DFT results

We ran hybrid DFT (HSE06) on a (100) film of HgTlCl (about 9 Å thick (on the ordered crystal's own axes)) and found that its calculated lowest direct bandgap is 2.209 eV.
We ran DFT (r2SCAN) on the (100) surface of Ti2RuCoSi2 (titanium ruthenium cobalt silicide) [Pmn2_1, #31] (7.6 Å thick) and found that its density of states N(E) averaged over approximately EF ± 0.2 eV is 0.760 states/eV per atom.